Crystal, Symmetry, Theory, Result
KAgCO3, Ibca, r²SCAN, nearest-neighbour C–O distance 1.27 Å; nearest-neighbour Ag–O distance 2.09 Å; nearest-neighbour K–O distance 2.68 Å
rhombohedral FrPbF3, R3c, r²SCAN, energy separation between the two highest valence bands 2.66 eV